Calculated properties

1. SnGe3S6Se2 in P1: PBEsol heat of formation -0.3 eV/atom
2. Ga7PAs4Sb2 in Cm, neutral As-on-Ga antisite (site 5 of 7), 42-atom cell: r²SCAN (remark: doubtful) total magnetization of the cell 0.222 μB, maximum local spin moment 0.030 μB
3. InGa2AlAs4 in R3m, Zn(Ga) (site 1 of 4), 1/12 substitution: PBEsol (remark: doubtful: it relaxed to a cell whose proportions differ from the given one's by over 8%) substitutional energy 0.7 eV
4. MgO in Fm-3m, neutral Mg vacancy, 54-atom cell, Mg-rich: PBE E_form 8.1 eV
5. GePb3C3Sn in P3m1, (11-20)-oriented surface, 9.9 Å thin film: AM05 ionization energy 4.4 eV
6. ordered NaBr0.75Cl0.25 in Pm-3m: r²SCAN (remark: doubtful: the differences between the cells may be largely numerical noise or rounding) formation energy referenced to the Fm-3m phases of NaCl and NaBr 10.28 meV atom⁻¹
7. CuCrTe2 in P-4m2, two-dimensional crystal, layer count 3: LDA D(E) averaged from about 0.2 eV below to about 0.2 eV above EF 0.627 states/eV per atom, spin polarization near the Fermi level 99.96 %, maximum local spin moment 3.401 μB
8. ordered In0.5Ga0.5N in P3m1, V(Ga)^0, 36-atom supercell, referenced to the pure elements: PBE E_form 6.5 eV